Q: What does PBEsol give for Nb4CdC2As in P-6m2, no. 187?
A: The average DOS within approximately ±0.2 eV of the Fermi level is 0.340 states/eV per atom.

Task: estimate the HSE06 result for the titanium ruthenium germanide TiRu4Ge3 in I4/mmm, no. 139.
Answer: average DOS within approximately ±0.2 eV of the Fermi level 0.126 states/eV per atom

Q: What does PBEsol give for intermetallic Ba4Pt2AuZn in P-6m2, no. 187 (remark: doubtful: the average over energy may be far from the value at the Fermi level itself, and can even change the other way)?
A: The average DOS within approximately ±0.2 eV of the Fermi level is 0.741 states/eV per atom.

Q: What does r²SCAN give for orthorhombic perovskite strontium molybdate(IV) in Imma, no. 74 (uniaxial strain ε = -0.75% along [001]) (remark: doubtful)?
A: The average DOS within approximately ±0.2 eV of the Fermi level is 0.399 states/eV per atom.

Task: estimate the MS2 result for the tantalum niobium selenide TaNbSe in P4mm, no. 99.
Answer: average DOS within approximately ±0.2 eV of the Fermi level 0.596 states/eV per atom

Q: What does r²SCAN give for PtNi3SiGe in P-6m2, no. 187?
A: The average DOS within approximately ±0.2 eV of the Fermi level is 0.571 states/eV per atom.

Task: estimate the WC result for W2CoAl3 in R-3m.
Answer: average DOS within approximately ±0.2 eV of the Fermi level 0.307 states/eV per atom

Task: estimate the TPSS result for C40 VSi2 in P6222 (+2% uniaxial strain along [0001], other dimensions held).
Answer: average DOS within approximately ±0.2 eV of the Fermi level 0.609 states/eV per atom

Q: What does mBEEF give for intermetallic W2MnRu3 in P4/mmm, no. 123 (remark: not the ground state)?
A: The average DOS within approximately ±0.2 eV of the Fermi level is 0.848 states/eV per atom and the spin polarisation of the electronic states near the Fermi level is 18.44 %.

Task: estimate the r²SCAN+D3(BJ) result for 1T-hafnium ditelluride (-2.4% isotropic strain within the (0001) plane).
Answer: average DOS within approximately ±0.2 eV of the Fermi level 0.236 states/eV per atom, mean magnitude of the group velocity on the Fermi surface 4.764 10⁵ m/s, strain energy 11.22 meV/atom and mean in-plane normal stress in the tension-positive convention -2.472 GPa

Q: What does optPBE-vdW give for Fe2Pt3Ni2 in C2/m?
A: The average DOS within approximately ±0.2 eV of the Fermi level is 1.008 states/eV per atom, the spin polarisation of the electronic states near the Fermi level is -42.47 % and the largest atomic spin magnetic moment is 2.803 μB.

Q: What does LDA give for MnCo2Ge in Fm-3m (-2% biaxial strain in the (111) plane)?
A: The average DOS within approximately ±0.2 eV of the Fermi level is 0.308 states/eV per atom, the mean magnitude of the group velocity on the Fermi surface is 5.184 10⁵ m/s, the spin polarisation of the electronic states near the Fermi level is 94.25 % and the largest atomic spin magnetic moment is 3.202 μB.
When unstrained MnCo2Ge (L21, Fm-3m) is measured, the ordered moment is 3.6 μB (for Mn).

Task: estimate the PBEsol result for intermetallic CaYAg2Ga4 in Amm2, no. 38 (uniaxially strained by -4.5% along [100], zero transverse strain).
Answer: average DOS within approximately ±0.2 eV of the Fermi level 0.279 states/eV per atom, strain energy 17.55 meV/atom and σ_uniaxial (tensile > 0) -6.643 GPa

Task: estimate the vdW-DF-cx result for intermetallic La4Pd3Li in Pmm2, no. 25 (at the lattice parameters of La4Au3Li).
Answer: average DOS within approximately ±0.2 eV of the Fermi level 0.966 states/eV per atom

Q: What does vdW-DF-cx give for intermetallic Fe5Hg in Cmmm, no. 65?
A: The average DOS within approximately ±0.2 eV of the Fermi level is 0.729 states/eV per atom, the spin polarisation of the electronic states near the Fermi level is -31.50 % and the largest atomic spin magnetic moment is 2.524 μB.

Task: estimate the HLE17 result for intermetallic Sc2Pd3Ag in P4mm, no. 99 (+1% isotropic strain within the (001) plane).
Answer: average DOS within approximately ±0.2 eV of the Fermi level 0.596 states/eV per atom

Q: What does PBEsol give for the cesium thallium antimonide Cs4TlSb3 in Pmm2, no. 25 (at the lattice parameters of Cs4TlBi3)?
A: The average DOS within approximately ±0.2 eV of the Fermi level is 0.379 states/eV per atom.

Task: estimate the HSE06 result for intermetallic Ti2Cu3 in P4/nmm, no. 129 (+2.4% isotropic strain within the (001) plane).
Answer: average DOS within approximately ±0.2 eV of the Fermi level 0.300 states/eV per atom, spin polarisation of the electronic states near the Fermi level -3.16 %, largest atomic spin magnetic moment 0.447 μB, strain energy 10.60 meV/atom and mean in-plane normal stress in the tension-positive convention 5.035 GPa

Task: estimate the PBEsol result for intermetallic Pd5Pt4 in C2/m, no. 12.
Answer: average DOS within approximately ±0.2 eV of the Fermi level 1.887 states/eV per atom

Q: What does r²SCAN+SOC give for the tin copper telluride Sn6CuTe2 in P-62m, no. 189?
A: The average DOS within approximately ±0.2 eV of the Fermi level is 0.468 states/eV per atom.

Q: What does r²SCAN give for intermetallic PtCu3 in Pmm2, no. 25 (uniaxially strained by -3% along [010], zero transverse strain)?
A: The average DOS within approximately ±0.2 eV of the Fermi level is 0.308 states/eV per atom, the mean magnitude of the group velocity on the Fermi surface is 6.668 10⁵ m/s, the strain energy is 12.45 meV/atom and the σ_uniaxial (tensile > 0) is -10.33 GPa.

Q: What does HSE06 give for intermetallic NbZrInAl in P4mm, no. 99?
A: The average DOS within approximately ±0.2 eV of the Fermi level is 0.353 states/eV per atom.

Q: What does PBEsol give for intermetallic Rh3NiCu2 in P4mm, no. 99?
A: The average DOS within approximately ±0.2 eV of the Fermi level is 1.278 states/eV per atom.

Task: estimate the HSE06 result for intermetallic PtAg6 in I4/mmm, no. 139 (at the lattice parameters of NiAg6).
Answer: average DOS within approximately ±0.2 eV of the Fermi level 0.231 states/eV per atom